DFT results

Ti2CrFe (Fm-3m, No. 225) by r2SCAN meta-GGA (remark: doubtful; without LO-TO splitting) => ω_max(Γ) 248 cm-1
ScTaO4 (scandium orthotantalate) (I-4m2, No. 119) by DFT (PBEsol) (remark: without LO-TO splitting) => ω_max(Γ) 674 cm-1
BaSrMgMoO6 (F-43m, No. 216) by DFT (PBEsol) => V/N 12.6 Å³/atom
Si5C (I-4m2, No. 119), +2.25% biaxial strain parallel to (001) by r2SCAN meta-GGA => V/N 16.9 Å³/atom
Cd3HgSTe3 (Pm, No. 6), under 3 GPa pressure by Stillinger-Weber (force field) => lowest zone-center optical phonon frequency (negative if imaginary) 45.41 cm-1
ZrGaAl2 (I4/mmm, No. 139), under 5 GPa pressure by DFT (PBEsol) => V/N 16.5 Å³/atom
Sc2Ti4C3 (C2/m, No. 12) by WC => electronic DOS in a window of about ±0.2 eV centered on the Fermi energy 0.689 states/eV per atom
AlBN2 (Pm), at 10 GPa by r2SCAN+rVV10 => unit cell dimension a 2.764 Å, b 2.764 Å, c 4.071 Å, density 3.513 g cm⁻³, average nearest-neighbor distance ⟨dNN⟩ 1.674 Å, distance from aluminum to the closest atom in its first coordination shell 1.815 Å